Calculated properties

HISS + one-dimensional multiphonon theory with HSE06 coupling run on cubic AlAs, As vacancy, net magnetization 0 μB (q = +1), 1 μB (q = 0) (remark: one charge is never the lowest (negative U); the carrier changes its orbital on the way; from an extrapolated curve; such values missed their lab check badly, and real capture can be far faster) finished: direct multiphonon capture cross-section at 300 K (hole capture at charge 0) = 1.9e-21 cm²
r2SCAN on HSE06 geometries run on hafnium zirconium oxide HfZrO₄ in Pc, monoclinic, Ti on the Hf site adjacent to Y on the Zr site, polar orthorhombic phase, Hf and Zr in alternate (001) planes, charge 0, spin 1/2, about C1 symmetry, nucleus: O with 1 Ti at 2.03 Å, 1 Hf at 2.11 Å, 1 O at 2.23 Å and 1 Y at 2.38 Å, with the most spin (remark: a lower, rearranged state exists) finished: quadrupole coupling eQVzz/h of ¹⁷O = -6.90 MHz, net spin on the atom (in its Voronoi cell) = 0.469 electrons
r2SCAN run on hexagonal niobium boride NbB₂ in P6/mmm, hexagonal, V_Nb–Cl complex, Cl adjacent to 10 B and 2 Nb (remark: the real crystal is probably full of vacancies, unlike this ideal one; rough, from a coarse k-mesh) finished: relaxation volume = 5.8 Å³
DD-r2SCAN run on zinc-blende InP, Mn on the In site, net magnetization 4 μB (q = 0), 5 μB (q = -1) (remark: depends on the cell's size; such values missed their lab check) finished: relaxation energy (charge 0, from the geometry of charge -1) = 0.06 eV, Huang Rhys factor (charge 0, from the geometry of charge -1) = 3.1, effective phonon energy (charge 0, along the 0/-1 configuration coordinate) = 13 meV, relaxation energy (charge -1, from the geometry of charge 0) = 0.07 eV, Huang Rhys factor (charge -1, from the geometry of charge 0) = 3.6, effective phonon energy (charge -1, along the 0/-1 configuration coordinate) = 16 meV
HSE06 run on 4H-SiC in P6₃mc, hexagonal, Au on the Si site, 4H polytype, charge +1, spin 1, on the hexagonal site of Si, about Cs symmetry, nucleus: C with 3 Si at 1.87 to 1.90 Å and 1 Au at 2.09 Å, 3.45 Å from the atom with the most spin, mean of 2 alike (remark: the ground state is unsure) finished: principal ¹³C hyperfine value (smallest in size) = 0.48 MHz, principal ¹³C hyperfine value (middle in size) = -4.18 MHz, principal ¹³C hyperfine value (largest in size) = 19.2 MHz, core-polarization part of the isotropic ¹³C hyperfine coupling = -8.84 MHz
rev-vdW-DF2 run on CH₃CH(CH₃)NCCH₃* → CH₃CH(CH₃)NCCH₂* + H* step on the (001) face of Al/Cu-terminated η2-CuAl, indexed with b < c < a (remark: this method missed its lab check) finished: activation barrier from the adsorbed reactant = 1.09 eV
HISS run on B_Si–H complex near the Si(001)/Si₃N₄ interface, z = 0.7 Å into Si, with z = 0 at interface 1 (remark: one site in one model; one charge is only metastable; includes a wider rearrangement of the stack; the same calculation in HSE06 missed its lab check) finished: transition level above valence band of Si (+2/0) = -0.18 eV, transition level above valence band of Si (+1/0) = -0.41 eV, transition level above valence band of Si (0/-1) = 1.75 eV, transition level above valence band of Si (0/-2) = 1.63 eV, transition level above valence band of Si (-1/-2) = 1.51 eV
LAK with a full core hole on r2SCAN geometries run on non-crystalline In–Ga–Zn oxide with [In]:[Ga]:[Zn] = 2:3:1, O atom (of a hydroxyl; neighbours In at 2.09 Å (which has 6 O), Ga at 2.15 Å (5 O), In at 2.29 Å (6 O); H at 0.978 Å; 0.98 Å from the defect) at interstitial H (charge +1; as a hydroxyl; nearest metals Ga at 2.5 Å, In at 2.6 Å, Ga at 2.7 Å, In at 2.9 Å and Ga at 2.9 Å), broadened by 1 eV, energy scale aligned to the experimental peak of ZnO (remark: such values missed their lab check; a learned potential made the glass) finished: onset of the O K-edge absorption (where the cross-section reaches 0.25 Mb) = 533.88 eV, centroid of the O K-edge absorption (over 528 to 548 eV) = 539.40 eV, peak energy of the O K-edge absorption (1st of 2 peaks) = 535.5 eV, peak energy of the O K-edge absorption (2nd of 2 peaks) = 538.0 eV
DD-PBE0 on HSE06 geometries run on beta-Si₃N₄ in P6₃/m, hexagonal, vanadium on the Si site, charge -2, spin 3/2, about Cs symmetry, nucleus: Si with 4 N at 1.66 to 1.75 Å, 3.18 Å from the atom with the most spin, mean of 2 alike finished: net spin on the atom (in its Voronoi cell) = 0.010 electrons
optB88-vdW//rev-vdW-DF2 run on MoI₄* on Si-terminated tetragonal MoSi₂(112) with Mo* preadsorbed at 19.4 nm⁻², supercell area of 1.24 nm² (remark: the same calculation in rev-vdW-DF2 missed its lab check on clean surfaces; the surface itself rearranges; the layer rearranges into a lower form than its reference; an adsorbed state may be short-lived; it may split as it lands) finished: adsorption energy (negative if bound) = -8.51 eV
PBEsol run on polar orthorhombic Hf₀.₅Zr₀.₅O₂ (space group 29) with a cation-site Sn fraction of 6.25%, (111)-oriented film at +2% epitaxial strain, biaxial, one Hf₁₅Zr₁₅Sn₂O₆₄ special quasirandom structure, uniform switching through the Pbcm phase, oxygen ions passing through the cation planes (remark: the same calculation in r2SCAN+rVV10 missed its lab check; real films switch at far lower fields) finished: intrinsic coercive field from the path's steepest slope (forward) = 15.7 MV/cm, intrinsic coercive field from the path's steepest slope (backward) = 16.5 MV/cm
r2SCAN+rVV10 run on clean InAs(001)(2×4)-β2, reaction AsH2C(CH3)3(g) → AsHC(CH3)3* + H* (dissociative adsorption) at the two atoms of one dimer (bare As and bare As), dimer of the uppermost layer, lateral cell area of 2.96 nm² (remark: not checked against measurements; the adsorbed state is at another site) finished: adsorption energy before reaction (negative if bound) = -1.02 eV
r2SCAN run on In-Ga-O in the amorphous phase (In:Ga at. ratio 1:5), O atom (bonded to 3 Ga; 2.63 Å from the defect) at an O vacancy with one H 3.2 Å away (charge -1; as H on metal; the missing O was bonded to 3 Ga; the metals nearest to the vacant site are Ga at 1.6 Å, In at 1.8 Å, Ga at 2.1 Å, Ga at 3.1 Å and Ga at 3.4 Å) (remark: not checked against measurements; a learned potential made the glass; metals trap two of the electrons, and in HSE06 such forms are almost never as stable as charge +1; without the cell's charged background, about 0.2 eV higher per unit of positive charge; with the core hole its sign may differ) finished: initial-state O 1s binding-energy shift (relative to its element's mean in the defect-free film) = 0.10 eV, initial-state O 1s binding-energy shift (relative to the same atom without the defect) = 0.06 eV
r2SCAN run on Ga-Zn-O in the amorphous phase (Ga:Zn at. ratio 1:1), O atom (bonded to 1 Ga and 2 Zn; 3.26 Å from the defect) at an O vacancy holding one H (charge -1; as H on metal; the missing O was bonded to 1 Ga and 3 Zn; nearest metals Zn at 1.7 Å, Ga at 1.7 Å, Zn at 1.8 Å, Zn at 2.1 Å and Zn at 3.7 Å) (remark: not checked against measurements; a learned potential made the glass; it may ionize in a larger cell; metals trap two of the electrons; without the cell's charged background, about 0.2 eV higher per unit of positive charge; with the core hole its sign may differ) finished: initial-state O 1s binding-energy shift (relative to its element's mean in the defect-free film) = -0.73 eV, initial-state O 1s binding-energy shift (relative to the same atom without the defect) = -0.03 eV
LC-ωPBE-D3(BJ)/SMD//B3LYP-D4 run on Ge-Si bond breaking by HF(aq) in SiGe modeled as a GeH₂(SiH₃)-SiH₃ cluster, 4 more waters included explicitly, 1 mol dm⁻³ etchant, proceeds directly with no adduct (remark: this method missed its lab check) finished: Gibbs energy of the reactant complex relative to the separated reactants (25 °C) = 28.6 kJ/mol, Gibbs energy of the transition state relative to the separated reactants (Ge-F forms, Ge-Si breaks and 4 H transfers, 25 °C) = 180.2 kJ/mol, Gibbs energy of the product complex relative to the separated reactants (25 °C) = 31.1 kJ/mol
r2SCAN ΔSCF run on zircon-type HfSiO₄, P on the Si site adjacent to Si on the Hf site, charge -1, atom: Si with 3 O at 1.85 to 2.03 Å, part of the defect (remark: such values missed their lab check; the frozen core may make Si's shifts 10 to 20% too large) finished: core-level Si 2p binding-energy shift (relative to the perfect crystal) = -1.53 eV, initial-state part of the Si 2p shift (relative to the perfect crystal) = -1.62 eV, final-state (screening) part of the Si 2p shift (relative to the perfect crystal) = 0.09 eV